Simulation summary

| Compound | Symmetry | System | Method | Remark | Result |
|---|---|---|---|---|---|
| monoclinic ScBiO₃ | Cc | +1.5% uniaxial strain along [001], other dimensions held | DFT-r2SCAN | - | computed energy band gap 3.15 eV |
| cubic Pb₃ZnSe₄ | P-43m | - | HSEsol | - | computed energy band gap 0.39 eV |
| trigonal NbGe₇C₈ | P3m1 | on the lattice of NbSi7C8 | DFT (LDA) | - | D(E) averaged from about 0.4 eV below to about 0.4 eV above E_F 0.118 states/eV per atom |
| rhombohedral NaNdO₂ | R-3m | at 3 GPa | MACE-MPA-0 (machine-learned potential) | - | mean atomic volume 15.3 Å3/atom |
| monoclinic Sb₃Ga₂P₂As₃ | Cm | - | DFT-r2SCAN | doubtful: it relaxed to a cell whose proportions differ from the given one's by over 8% | directionally averaged hole effective mass (harmonic mean) 0.382 m0 |
| RhIn3 | P42/mnm | +2.25% biaxial strain in the (110) plane, other dimensions held | PET-OMat-S (machine-learned potential) | - | strain energy per atom 11.50 meV per atom; half-trace of the in-plane stress tensor (compression negative) 3.351 GPa |
| tetragonal ZrNbCoSi₂ | I-4m2 | - | DFT-PBEsol | - | net magnetization 0.31 μ_B/atom |
| monoclinic RuAgCu₂ | P2/m | - | DFT-HSE06 | - | computed energy band gap 0.00 eV |